Computed values

Compound, Space group, System, Method, Computed band gap [eV]
Ca₂GeS₄, P2₁/m, at the lattice parameters of Sr₂GeS₄, HSE06 hybrid DFT, 3.19
Li₁₄Mn₂O₉, P3̄, under biaxial strain of +3% in the (0001) plane, HISS, 4.71
VS2H, R3m, "+3% uniaxial strain along [1-100], other dimensions held", GW (G0W0 from HSE06), 1.90
CsNpCuS₃, Cmcm, +2% [010] uniaxial strain, DFT (PBEsol), 0.00